Computed values

At the evGW0@PBEsol level, orthorhombic BaSr3O8 in #69 (-1% [001] uniaxial strain) shows a theoretical band gap of 5.22 eV.
According to HSE, TaNbNiAl in F-43m has a theoretical band gap of 0.00 eV.